Calculated properties

Calculations on TlGa2AlAs4 (I-42m) with r2SCAN yield a hole mass (harmonic mean over directions) of 0.101 m_e.

With PBEsol, we obtain for trigonal TlMgRhI₆ (P312) a hole mass (harmonic mean over directions) of 2.551 m_e, a shear modulus (Hill average) of 7.43 GPa, a Young's modulus (Hill average) of 19.53 GPa, an elastic constant C11 of 35.23 GPa and an elastic constant C12 of 17.53 GPa.

Calculations on orthorhombic ordered Mg₀.₂Cd₀.₈Te (Imm2) with r2SCAN yield a hole mass (harmonic mean over directions) of 0.306 m_e.

With r2SCAN, we obtain for tetragonal Mg₃BeN₂O (P4/mmm) (remark: doubtful) a hole mass (harmonic mean over directions) of 1.205 m_e.